- cesium nickel oxide (Cs$_{4}$NiO$_{4}$) [C2/m, #12]: PBEsol+SOC density of states within about 0.4 eV of the Fermi level 0.650 states/eV per atom, largest spin moment on one atom 0.862 μB, largest orbital moment on one atom, in size 0.122 μB
- Ag$_{12}$In$_{3}$Au intermetallic [Fmm2, #42]: HSE06 density of states within about 0.4 eV of the Fermi level 0.248 states/eV per atom
- magnesium palladium silicide (Mg$_{2}$Pd$_{3}$Si) [R$\bar{3}$m, #166], Ge$_{Si}$ defect, 1 out of 4: HSE06 density of states within about 0.4 eV of the Fermi level 0.192 states/eV per atom
- lanthanum iron germanide (La$_{2}$FeGe$_{4}$) [Amm2, #38], neutral Va$_{Ge}$ defect (site 4 of 4), 35-atom simulation cell: PBEsol density of states within about 0.4 eV of the Fermi level 0.713 states/eV per atom, spin polarisation near the Fermi level -12.28 %, net spin moment of the cell 7.577 μB, largest spin moment on one atom 1.667 μB
- niobium nickel arsenide (Nb$_{4}$NiAs) [P4/mcc, #124], neutral Va$_{As}$ defect, 24-atom simulation cell: r2SCAN+rVV10 density of states within about 0.4 eV of the Fermi level 0.957 states/eV per atom
- Pd$_{2}$Al intermetallic [Pnma, #62]: MS-B86bl density of states within about 0.4 eV of the Fermi level 0.355 states/eV per atom
- CaPd$_{4}$Sn$_{2}$ intermetallic [I4/mcm, #140], Li$_{Pd}$ defect, 1 out of 16: HSE06 density of states within about 0.4 eV of the Fermi level 0.317 states/eV per atom
- Ag$_{9}$In$_{5}$ intermetallic [P3m1, #156], Cd$_{In}$ defect (site 4 of 5), dopant: Cd, 20%: rev-vdW-DF2 density of states within about 0.4 eV of the Fermi level 0.318 states/eV per atom
- ZrCuAl2 [C2/m], Ta substituting for Zr (16-fold site), 1 in 9: HSE06 density of states within about 0.4 eV of the Fermi level 0.219 states/eV per atom
- MgHf$_{3}$Pd$_{4}$ intermetallic [P4/mmm, #123], neutral Va$_{Hf}$ defect (site 1 of 3), 32-atom simulation cell: r2SCAN+rVV10 density of states within about 0.4 eV of the Fermi level 0.622 states/eV per atom
- Hf2Fe7 [C2/m], neutral Fe vacancy (site 1 of 3), 36-atom cell: r2SCAN density of states within about 0.4 eV of the Fermi level 0.652 states/eV per atom, spin polarisation near the Fermi level -31.85 %, net spin moment of the cell 60.84 μB, largest spin moment on one atom 2.724 μB
- D019 Fe$_{3}$Ga, Si$_{Fe}$ defect, 1 out of 18: r2SCAN density of states within about 0.4 eV of the Fermi level 0.576 states/eV per atom, spin polarisation near the Fermi level -37.88 %, net spin moment of the cell 42.54 μB, largest spin moment on one atom 2.708 μB
- titanium boride (Ti$_{3}$B$_{4}$) [C2/m, #12], In$_{Ti}$ defect (7-fold site), 1 out of 15: r2SCAN-L density of states within about 0.4 eV of the Fermi level 0.363 states/eV per atom
- Cu3Au-type MnNi$_{3}$, Pd$_{Ni}$ defect, 1 out of 24: r2SCAN density of states within about 0.4 eV of the Fermi level 0.648 states/eV per atom, spin polarisation near the Fermi level -23.29 %, net spin moment of the cell 43.3 μB, largest spin moment on one atom 3.610 μB
- LaMn4Al8 [C2/m], Ge substituting for Al (10-fold site), 1 in 16: r2SCAN (remark: not the ground state) density of states within about 0.4 eV of the Fermi level 0.494 states/eV per atom, spin polarisation near the Fermi level -37.95 %, net spin moment of the cell 21.7 μB, largest spin moment on one atom 3.017 μB
- AgInSn [F-43m], Cd substituting for In, 1 in 8: TPSS (remark: doubtful) density of states within about 0.4 eV of the Fermi level 0.387 states/eV per atom
- Zr4TiCrN6 [P3m1]: PBEsol density of states within about 0.4 eV of the Fermi level 0.323 states/eV per atom, spin polarisation near the Fermi level -10.14 %, largest spin moment on one atom 1.883 μB
- Ti$_{2}$Ir$_{13}$Rh intermetallic [P4$_{2}$/mcm, #132], middle one of the dopant pairs: PBEsol density of states within about 0.4 eV of the Fermi level 0.758 states/eV per atom, interaction energy of the pair (negative for attraction) 0.020 eV
- Co$_{3}$Ni intermetallic [P6$_{3}$/mmc, #194], neutral Va$_{Co}$ defect, 24-atom simulation cell: vdW-DF2 density of states within about 0.4 eV of the Fermi level 1.021 states/eV per atom, spin polarisation near the Fermi level -53.45 %, net spin moment of the cell 30.34 μB, largest spin moment on one atom 1.636 μB
- 1T-HfTe$_{2}$ [P$\bar{3}$m1, #164], Ta$_{Hf}$ defect, 1 out of 9: SOGGA density of states within about 0.4 eV of the Fermi level 0.342 states/eV per atom
- TiAu$_{2}$ intermetallic [I4/mmm, #139]: LDA density of states within about 0.4 eV of the Fermi level 0.799 states/eV per atom, largest spin moment on one atom 0.006 μB
- tantalum gallium boride (Ta$_{5}$GaB$_{2}$) [Fmmm, #69], neutral Ga$_{Ta}$ defect (3-fold site), 32-atom simulation cell: PBEsol density of states within about 0.4 eV of the Fermi level 0.479 states/eV per atom
- Ba$_{2}$Mg$_{3}$Ag intermetallic [R$\bar{3}$m, #166], Sr$_{Ba}$ defect, 1 out of 8: PBEsol density of states within about 0.4 eV of the Fermi level 0.851 states/eV per atom
- SrCu [Pnma]: r2SCAN+D3(BJ) density of states within about 0.4 eV of the Fermi level 0.532 states/eV per atom
- Mg$_{2}$Zn$_{3}$Ga$_{4}$ intermetallic [Fmmm, #69], In$_{Ga}$ defect, 1 out of 16: HSE12s density of states within about 0.4 eV of the Fermi level 0.318 states/eV per atom
- MgLa2N2 [I4/mmm], Mn substituting for Mg, 1 in 5: LDA density of states within about 0.4 eV of the Fermi level 0.347 states/eV per atom, spin polarisation near the Fermi level -12.09 %, net spin moment of the cell 3.595 μB, largest spin moment on one atom 3.736 μB
- fluorite-type PtSn$_{2}$, In$_{Pt}$ defect, 1 out of 8: HSE06 (remark: doubtful) density of states within about 0.4 eV of the Fermi level 0.396 states/eV per atom
- HfGaTl$_{2}$ intermetallic [Fmmm, #69]: PBEsol density of states within about 0.4 eV of the Fermi level 0.370 states/eV per atom
- zirconium titanium cobalt selenide (Zr$_{3}$Ti$_{3}$CoSe$_{2}$) [P31m, #157], neutral Va$_{Se}$ defect, 27-atom simulation cell: r2SCAN density of states within about 0.4 eV of the Fermi level 0.891 states/eV per atom
- V$_{11}$Ir intermetallic [C2/m, #12], neutral Va$_{V}$ defect (site 2 of 5), 24-atom simulation cell: r2SCAN+SOC density of states within about 0.4 eV of the Fermi level 1.244 states/eV per atom
- Pd$_{12}$Au$_{3}$Bi intermetallic [P4/mmm, #123], Li$_{Pd}$ defect (site 3 of 5), 1 out of 24: r2SCAN+SOC density of states within about 0.4 eV of the Fermi level 0.958 states/eV per atom
- TaWMo14 [P4/mmm], neutral Ta-on-Mo antisite (site 5 of 5), 32-atom cell: r2SCAN+SOC density of states within about 0.4 eV of the Fermi level 0.505 states/eV per atom